First-principles data

| Formula | Method | Remark | Result |
|---|---|---|---|
| amorphous Si74Te26 oxide | r²SCAN+rVV10 | a learned potential made the glass | mean Born charge (O) -1.78 e; mean Born charge (Si) 3.45 e; mean Born charge (Te) 3.83 e |
| melt-quenched amorphous germanium-arsenic-tellurium-selenium (26 at.% Ge, 28 at.% As, 18 at.% Te and 28 at.% Se) | r²SCAN+rVV10 | a learned potential made the glass | mean Born charge (As) 0.26 e; mean Born charge (Ge) 2.06 e; mean Born charge (Se) -1.57 e; mean Born charge (Te) -0.96 e |
| melt-quenched amorphous Si22B11.6Zn2.5O63.9 | r²SCAN+rVV10 | a learned potential made the glass | mean Born charge (B) 2.22 e; mean Born charge (O) -1.58 e; mean Born charge (Si) 3.19 e; mean Born charge (Zn) 1.88 e |
| melt-quenched amorphous Ti17.4Hf8.7La8.7O65.2 | r²SCAN+rVV10 | a learned potential made the glass | mean Born charge (Hf) 5.15 e; mean Born charge (La) 4.40 e; mean Born charge (O) -2.54 e; mean Born charge (Ti) 4.72 e |
| melt-quenched amorphous Si34.3Zr5.6O20.4N39.6 | r²SCAN+rVV10 | a learned potential made the glass | mean Born charge (N) -2.46 e; mean Born charge (O) -2.07 e; mean Born charge (Si) 3.34 e; mean Born charge (Zr) 4.51 e |
| melt-quenched amorphous Bi19Ta15O66 | r²SCAN+rVV10 | a learned potential made the glass | mean Born charge (Bi) 4.32 e; mean Born charge (O) -2.62 e; mean Born charge (Ta) 6.03 e |
| melt-quenched amorphous Al30.4Mg14.3O45.9N9.4 | r²SCAN+rVV10 | a learned potential made the glass | mean Born charge (Al) 2.56 e; mean Born charge (Mg) 2.01 e; mean Born charge (N) -2.16 e; mean Born charge (O) -1.88 e |
| melt-quenched amorphous Al-doped HfO2 (8 cation % Al) | r²SCAN+rVV10 | a learned potential made the glass | mean Born charge (Al) 3.17 e; mean Born charge (Hf) 4.95 e; mean Born charge (O) -2.45 e |
| melt-quenched amorphous Al19Nb15O66 | r²SCAN+rVV10 | a learned potential made the glass | mean Born charge (Al) 3.15 e; mean Born charge (Nb) 5.28 e; mean Born charge (O) -2.11 e |
| amorphous Ti50Nb32La18 oxide | r²SCAN+rVV10 | a learned potential made the glass | mean Born charge (La) 4.53 e; mean Born charge (Nb) 6.05 e; mean Born charge (O) -2.55 e; mean Born charge (Ti) 5.02 e |
| amorphous Si78B12Al10 oxynitride with 20% N | r²SCAN+rVV10 | a learned potential made the glass | mean Born charge (Al) 2.68 e; mean Born charge (B) 2.00 e; mean Born charge (N) -1.97 e; mean Born charge (O) -1.69 e; mean Born charge (Si) 3.19 e |
| melt-quenched amorphous Si29.5Ca13.9O23.8N32.8 | r²SCAN+rVV10 | a learned potential made the glass | mean Born charge (Ca) 2.40 e; mean Born charge (N) -2.35 e; mean Born charge (O) -1.99 e; mean Born charge (Si) 3.08 e |
| melt-quenched amorphous Si24.6Y10.5O64.9 | r²SCAN+rVV10 | a learned potential made the glass | mean Born charge (O) -1.81 e; mean Born charge (Si) 3.25 e; mean Born charge (Y) 3.64 e |
| melt-quenched amorphous germanium-sulfur (22 at.% Ge and 78 at.% S) | r²SCAN+rVV10 | a learned potential made the glass | mean Born charge (Ge) 2.40 e; mean Born charge (S) -0.68 e |
| amorphous Hf79Mg16La5 oxide | r²SCAN+rVV10 | a learned potential made the glass | mean Born charge (Hf) 4.90 e; mean Born charge (La) 4.25 e; mean Born charge (Mg) 2.20 e; mean Born charge (O) -2.44 e |
| melt-quenched amorphous germanium-silicon-selenium (5 at.% Ge, 15 at.% Si and 80 at.% Se) | r²SCAN+rVV10 | a learned potential made the glass | mean Born charge (Ge) 2.22 e; mean Born charge (Se) -0.56 e; mean Born charge (Si) 2.22 e |
| melt-quenched amorphous gallium-antimony-selenium (17 at.% Ga, 23 at.% Sb and 60 at.% Se) | r²SCAN+rVV10 | a learned potential made the glass | mean Born charge (Ga) 2.57 e; mean Born charge (Sb) 3.11 e; mean Born charge (Se) -1.93 e |
| melt-quenched amorphous Si22.2Zr9.5Al7.9O30.2N30.2 | r²SCAN+rVV10 | a learned potential made the glass | mean Born charge (Al) 2.89 e; mean Born charge (N) -2.52 e; mean Born charge (O) -2.13 e; mean Born charge (Si) 3.33 e; mean Born charge (Zr) 4.56 e |
| melt-quenched amorphous Zr17.9Ti10.7Pb7.1O64.3 | r²SCAN+rVV10 | a learned potential made the glass | mean Born charge (O) -2.61 e; mean Born charge (Pb) 3.25 e; mean Born charge (Ti) 4.80 e; mean Born charge (Zr) 5.22 e |
| melt-quenched amorphous Ta16.2Bi9.7Al3.9Nb2.6O67.5 | r²SCAN+rVV10 | a learned potential made the glass | mean Born charge (Al) 3.11 e; mean Born charge (Bi) 4.27 e; mean Born charge (Nb) 5.75 e; mean Born charge (O) -2.46 e; mean Born charge (Ta) 6.00 e |
| melt-quenched amorphous Zr13.5La12.3Mg9.5Hf4.4O53N7.2 | r²SCAN+rVV10 | a learned potential made the glass | mean Born charge (Hf) 4.61 e; mean Born charge (La) 4.18 e; mean Born charge (Mg) 2.08 e; mean Born charge (N) -3.09 e; mean Born charge (O) -2.53 e; mean Born charge (Zr) 4.76 e |
| amorphous Ti55Ta45 oxide | r²SCAN+rVV10 | a learned potential made the glass | mean Born charge (O) -2.59 e; mean Born charge (Ta) 6.42 e; mean Born charge (Ti) 5.21 e |
| melt-quenched amorphous Al-doped Ta2O5 (18 cation % Al) | r²SCAN+rVV10 | a learned potential made the glass | mean Born charge (Al) 3.34 e; mean Born charge (O) -2.38 e; mean Born charge (Ta) 5.99 e |
| melt-quenched amorphous Al18.2Ti18.2O63.6 | r²SCAN+rVV10 | a learned potential made the glass | mean Born charge (Al) 3.15 e; mean Born charge (O) -2.24 e; mean Born charge (Ti) 4.69 e |